DFT results

## a-In-Zn-O (cation ratio In:Zn = 5:1), O atom (neighbours In at 2.09 Å (which has 6 O), In at 2.11 Å (6 O), In at 2.19 Å (5 O); 3.45 Å from the defect) at an O vacancy (charge 0; the missing O was bonded to 4 In; nearest metals In at 2.1 Å, In at 2.2 Å, In at 2.6 Å, In at 2.7 Å and Zn at 3.3 Å)
r2SCAN results
remark: not checked against measurements; a learned potential made the glass; the structure isn't a minimum in HSE06; with the core hole its sign may differ
O 1s BE shift (initial state only) vs. mean O BE of the defect-free film: -0.71 eV
O 1s BE shift (initial state only, same atom, defective minus pristine): -0.68 eV

## (0001)-oriented β-Si3N4 with surface concentrations of 6.0 × 10¹⁴ NH2/cm² and 6.0 × 10¹⁴ NH/cm², F atom (bonded to Ta; accepting an H bond from N; one of 5 alike) of intact adsorbed TaF5, adsorbed at a surface density of 0.67 × 10¹⁴ per cm²
HSE06 ΔSCF on r2SCAN+rVV10 geometries results
remark: its lab check passed, but had no case like this
EB(F 1s) (adsorbate-free surface E_vac = 0, calibrated to one experimental line): 689.62 eV

## α-cristobalite SiO2(101) with 4.9 single silanols per nm², C atom (in C7H11HfN; bonded to 3 H and N; one of 2 alike) of the adsorbed product of the step O-Hf(C5H5)(NMe2)2* + H → O-Hf(C5H5)(NMe2)* + HNMe2 (earlier: HfCp(NMe2)3 binds at O-H and loses NMe2 as HNMe2), coverage 0.61 per nm²
r2SCAN on r2SCAN+rVV10 geometries results
remark: the product may have lower forms
ground-state partial charge on C from Bader analysis: 0.34 e
Bader charge on C in the core-hole state, including the charge of the hole: -0.78 e
increase in the adsorbate's Bader electron population with the core hole (an overestimate of the charge transfer): 0.11

## Si28B6P4O75 model of BPSG with three B and two P for every 14 Si, reaction Si-O + NH3 → Si-NH2 + H-O of one molecule with one Si-O bond, local geometry of one 1.63 Å bond selected for an energetically low transition state: target Si linked to 4 O, outgoing O to 1 P and 1 Si at 151° relative to the reacting bond
r2SCAN+rVV10 results
remark: the glass is a bond-switching model; rough, as the saddle's unstable mode wasn't resolved
change in zero-point energy from the isolated gas molecule and empty glass to the transition state: 0.11 eV

## loss of H⁺ from [Pb(C3H4N2)(H2O)3]²⁺ to form [Pb(C3H4N2)(OH)(H2O)2]⁺ in aqueous solution, ligand, in any protonation state: imidazole
ωB97M-V/SMD//B3LYP-D4 with no outer waters and a literature proton hydration energy results
remark: this method missed its lab check; the method's mean absolute error on like measurements is 4.1 log units
acid ionization constant (pK_a) at 25 °C: 6.0
standard molar Gibbs energy of reaction at 25 °C: 34.4 kJ/mol

## amorphous InGaZnO4 (a-InGaZnO4), O atom (bonded to 1 Ga and 2 Zn; to 1 In, 1 Ga and 2 Zn without the defect; 3.21 Å from the defect) at an O vacancy holding one H (charge -1; as H on metal; the missing O was bonded to 3 In and 1 Zn; nearest metals Zn at 1.5 Å, Zn at 1.7 Å, Zn at 1.8 Å, Zn at 2.4 Å and Zn at 3.2 Å)
HSE06 on r2SCAN geometries results
remark: such values missed their lab check; a learned potential made the glass; metals trap two of the electrons, and in HSE06 such forms are almost never as stable as charge +1; includes a lasting rearrangement of the glass
¹⁷O quadrupole coupling constant (C_Q): -4.24 MHz

## orthorhombic Lu1 Si1 in #63, (110) surface orientation, in-plane transport direction orthogonal to [001], no grain boundaries, purely diffuse surface scattering
r2SCAN + a Boltzmann size-effect model results
remark: not checked against measurements; its bulk resistivity comes from a calculation that missed its lab check
resistivity at 295 K for a film thickness of 5 nm: 58.4 uOhm cm
resistivity at 295 K for a film thickness of 10 nm: 46.6 uOhm cm
resistivity at 295 K for a film thickness of 20 nm: 40.3 uOhm cm

## HfO2:(Ba,Nb) in the polar Pca2₁ phase, on 3.12% and 6.25% of cation sites respectively, cell and ions relaxed to zero stress, single Hf29Nb2BaO64 SQS cell, single-domain state, 1 along the long axis, 3 along P measured from the fluorite phase
PBEsol results
remark: not checked against measurements
piezoelectric stress coefficient e33: -1.43 C m⁻²
piezoelectric stress coefficient e31: -1.88 C m⁻²
piezoelectric stress coefficient e32: -1.51 C m⁻²
piezoelectric stress coefficient e15: -0.21 C m⁻²
piezoelectric stress coefficient e24: 0.80 C m⁻²

## RhSi in Pnma, free-standing 0.58 nm diameter [010] nanowire, 6 atoms per repeat, as Rh3Si3, 300 K, current along the wire
PBEsol on rescaled r2SCAN geometries results
remark: not checked against measurements
ballistic conductance at -0.2 eV relative to the Fermi level: 2.01 G₀
ballistic conductance at -0.1 eV relative to the Fermi level: 2.00 G₀
ballistic conductance at +0.1 eV relative to the Fermi level: 1.72 G₀
ballistic conductance at +0.2 eV relative to the Fermi level: 2.44 G₀

## free-standing (101) slab of polar orthorhombic (Pca21) Hf0.5Zr0.5O2 with 8 cation layers, polar axis c, Hf and Zr in alternate planes, at -3% biaxial strain, bare, faces named by its polarization as cut
r2SCAN+rVV10 results
remark: not checked against measurements; the film left that phase as it relaxed, and what it became depends on the search
⟨d_bond⟩ in cation layer 1 from the P+ face: 2.077 Å
⟨d_bond⟩ in cation layer 2 from the P+ face: 2.103 Å
⟨d_bond⟩ in cation layer 3 from the P+ face: 2.122 Å
⟨d_bond⟩ in cation layer 4 from the P+ face: 2.112 Å
⟨d_bond⟩ in cation layer 5 from the P+ face: 2.108 Å
⟨d_bond⟩ in cation layer 6 from the P+ face: 2.112 Å

## 1,3-dimethylimidazol-2-ylidene adsorbed on Co(0001), with a full layer of H in fcc hollows, not dissociated, surface concentration 1.19E14 cm-2
r2SCAN+rVV10 results
remark: at best metastable, as a reacted form is lower in r2SCAN+rVV10; a bond of the surface opens
shortest C_ads–Co_surf bond distance: 1.99 Å

## (-111)-oriented monoclinic HfO2 with a hydroxylated surface holding 2.3 terminal OH, 2.3 bridged OH and 2.3 H2O per square nanometre, surface O atom (bonded to H and 3 Hf; donating an H bond to O; 1.5 Å below the adsorbate-free surface's top heavy atom) beside reacted HCOOH (split into CHO2 (on Hf) and H (on O)), adsorbed at a surface density of 0.76 × 10¹⁴ per cm²
r2SCAN on r2SCAN+rVV10 geometries results
remark: other products may be lower
ground-state partial charge on O from Bader analysis: -1.40 e
Bader charge on O in the core-hole state, including the charge of the hole: -0.88 e

## gas-phase dissociative electron attachment e⁻ + Si(NEt2)(OMe)3 → Si(NEt2)(OMe)2 + OCH3⁻
B2GP-PLYP-D3(BJ)//ωB97X-D3(BJ) results
remark: not checked against measurements
thermochemical threshold at 0 K: 3.75 eV

## pyrite-type NiAs2 in #205, after r2SCAN structural relaxation
PBEsol results
mean Fermi velocity vF: 4.31 ×10⁵ m/s

## fluorinated (111) facet of bixbyite In2O3 carrying 3.4 F per square nanometre, ligand transfer F* + SiCl2(CH3)2 → Cl* + SiFCl(CH3)2, which hands Cl to a top In atom (originally bonded to 3 O and 3 F), surface area of 1.78 nm² per cell
ωB97M-V//r2SCAN+rVV10 results
remark: not checked against measurements
reactant adsorption energy before reaction (negative means binding): -0.50 eV
reaction energy from the separated reactants to the separated products: -0.88 eV
reaction energy from the separated reactants to the adsorbed products, before desorption: -1.38 eV
ΔE_des of the gaseous product: 0.50 eV

## Lu adatom on Al/Lu-terminated C15 Al2Lu(110), lowest-energy termination, no surface reconstruction
PBEsol results
remark: the same calculation in r2SCAN missed its lab check on pure metals' adatoms; its lowest form is Lu on Al's site plus Al adatom; this ideal face wouldn't be stable in equilibrium
migration energy barrier in the [-110] direction: 1.62 eV
diffusion activation energy parallel to [-110], including the defect formation energy, for the stoichiometric crystal at 300 °C: 2.21 eV
energy barrier for migration parallel to [-110] from the lowest metastable minimum on the path: 1.42 eV

## H-passivated Ge(100)-2×1 surface made up of H–Ge–Ge–H dimers, gain peak (mostly the C-H stretch of CH3 bonded to N; the higher in wavenumber of 2 such) in the infrared difference spectrum (after less before, reacting groups only, field normal to the surface, 20 cm-1 line width) of the step Ge-H* + SiMe3(NMe2) → Ge-NMe2* + SiHMe3, in-plane cell area of 1.3 nm²
r2SCAN+rVV10 results
remark: the product may have lower forms
wave number (harmonic): 3012 1/cm

## CH3C(O)CHCCH2 adsorbed on the Si-terminated NiSi2(111) surface
RPBE//rev-vdW-DF2 results
remark: the same calculation in rev-vdW-DF2 missed its lab check on binding energies
harmonic Gibbs free energy of adsorption at 10 Pa and 200 °C: 0.06 eV
harmonic Gibbs free energy of adsorption at 10 Pa and 300 °C: 0.38 eV
harmonic Gibbs free energy of adsorption at 10 Pa and 400 °C: 0.71 eV

## clean Pt(111), reaction Ru(dmbd)(CO)3 → Ru(dmbd)(CO)2* + CO* (Ru(dmbd)(CO)3 = tricarbonyl(2,3-dimethylbutadiene)ruthenium), surface cell area 1.07 nm², p = 10 Pa
transition-state theory on optB88-vdW//r2SCAN+rVV10 results
remark: r2SCAN+rVV10 missed its lab check on sticking probabilities; its electronic state is in doubt; the adsorbed molecule has a nearly broken bond
log10(r_net / s⁻¹) per site at 150 °C, competing reactions neglected: 4.2
log10(r_net / s⁻¹) per site at 250 °C, competing reactions neglected: 4.1
log10(r_net / s⁻¹) per site at 350 °C, competing reactions neglected: 4.1
log10(r_net / s⁻¹) per site at 450 °C, competing reactions neglected: 4.1

## YAG (Y3Al5O12) in Ia-3d, Zr on Y's site
DD-RSH-CAM results
remark: this method missed its lab check on levels
spectral width of the emission at T = 300 K (h⁺ capture, initial q = 0): 0.71 eV

## wurtzite AlN in P63mc, Zn on Al's site, in its lowest form at each charge
HSE06 results
remark: a charge isn't stable at this strain; not checked against measurements
formation energy at +2% (001) biaxial strain relative to the unstrained crystal, charge state +1, Fermi level at the valence band maximum: -68 meV

## cubic Al1 Sc1 in #221, oxygen interstitial defect, lowest-energy site, O coordinated by 2 Al and 4 Sc, relative to gas-phase O2
r2SCAN+rVV10 on rescaled r2SCAN geometries results
remark: not checked against measurements
heat of solution without zero-point correction: -5.04 eV
solution energy including r2SCAN zero-point energy: -5.02 eV

## clean W(110), bis(ethylcyclopentadienyl)ruthenium adsorbed on a full inhibitor layer of bis(dimethylamino)dimethylsilane (bound by SiMe2(NMe2)2 → SiC4H12N* + C2H6N*; 1.3 per nm²), A = 1.48 nm² per cell
transition-state theory on rev-vdW-DF2//r2SCAN+rVV10 results
remark: not checked against measurements; with estimated vibrations
log10 of the first-order rate constant for molecular desorption in s⁻¹ at 150 °C: 12.1

## coincidence interface of Rh(111) with two sheets of graphene, cell matching 13:16, misorientation 13.9°, strain on graphene -1.6%/-1.6%
r2SCAN+rVV10 results
remark: an idealized interface
lowest formation energy of an interfacial Rh vacancy (against bulk Rh): 1.14 eV
lowest formation energy of an interfacial Rh interstitial (against bulk Rh): 1.13 eV

## cubic Al1 Ru1 in #221, migration of the phosphorus interstitial, highest saddle point for 3D diffusion, P coordinated by 2 Al and 4 Ru, host Al displaced from lattice sites
r2SCAN results
net Bader charge of phosphorus: -0.84 e
V_Bader(P): 13.6 Å^3

## polar orthorhombic (Pca21) ZrO2 with Mg on 3.12% of the cation sites and compensating vacancies on 1.56% of the O sites, single-domain (111) epitaxial film at -3% in-plane biaxial strain, single Zr31MgO63 SQS, 1 ∥ long axis, 3 ∥ polarization defined relative to the fluorite phase
r2SCAN+rVV10 results
remark: not checked against measurements
d33,eff of a clamped film along the film normal: -5.15 pm/V

## O2(ads) on Ni(111)
RPBE//rev-vdW-DF2 results
remark: the same calculation in rev-vdW-DF2 missed its lab check on binding energies
harmonic Gibbs free energy of adsorption at 10 Pa and 200 °C: 0.30 eV
harmonic Gibbs free energy of adsorption at 10 Pa and 300 °C: 0.54 eV
harmonic Gibbs free energy of adsorption at 10 Pa and 400 °C: 0.79 eV

## the gas-phase dissociative ionization e⁻ + RuCpCl → RuCp + Cl⁺ + 2 e⁻
r2SCAN-D4//ωB97X-D3(BJ) results
remark: not checked against measurements
thermochemical threshold at 0 K: 18.12 eV

## Si-site Al at the symmetric tilt grain boundary with (112) boundary plane and [1-10] tilt axis in C11b WSi2, one solute per 0.82 nm² of boundary area
r2SCAN results
remark: not checked against measurements
change in ideal work of separation per segregant atom, Rice-Wang thermodynamic model, segregant at its most favourable site on either fracture surface (negative if embrittling): 0.39 eV
solute-induced change in work of separation, with the solute at its most stable site on either fracture surface: 0.08 J/m2
solute segregation energy to the free surface of WSi2, substitutional bulk reference, most favourable site on either fracture surface (negative favours segregation): 0.29 eV

## titanium-doped ZrO2, monoclinic P21/c polymorph, 12.5% cation-site doping, on a (001) polar-phase template at -2% epitaxial strain, in its own energetically favored orientation, one Zr28Ti4O64 quasirandom configuration
r2SCAN results
remark: not checked against measurements
min(apc, bpc, cpc): 4.929 Å
intermediate-length cell edge in the pseudocubic setting: 5.189 Å
length of the longest pseudocubic cell edge: 5.339 Å

## alpha-Al2O3 in #167, substitutional carbon impurity at the aluminum site, charge +3, spin 1, about C1 symmetry, nucleus: Al with 6 O at 1.84 to 2.03 Å, 2.0 Å from the atom with the most spin
HSE06 results
aluminum-27 nuclear quadrupole coupling eQV_zz/h: 5.37 MHz
ηQ: 0.68
spin-up minus spin-down electron count in the atom's Voronoi cell: -0.010 electrons
s-projected spin magnetization within the atom's PAW sphere: -0.003 electrons
site-projected net spin of p character (PAW sphere): -0.005 electrons
Nd↑ − Nd↓ in the atom's PAW sphere: -0.003 electrons

## clean, distorted cubic TaN(100) surface, reacted SiHMe3 (split into C3H9Si (on N) and H (on Ta)), adsorbed at a surface density of 0.65 × 10¹⁴ per cm²
r2SCAN on r2SCAN+rVV10 geometries results
remark: the thin slab distorts; the surface is metastable, as it has a lower form; other products may be lower
work function (WF) of the surface with the adsorbed species: 3.06 eV